{"formula": "β1-K2UF6", "xc": "TPSSh", "largest spin moment on one atom [μB]": 1.957}
{"formula": "TaCo4Al5", "sg": "P4/mmm", "case": "+1% biaxial strain in the (001) plane", "xc": "vdW-DF2", "density of states within about 0.2 eV of the Fermi level [states/eV per atom]": 0.591, "energy relative to the unstrained cell [meV/atom]": 2.297, "mean in-plane stress, positive in tension [GPa]": 2.489}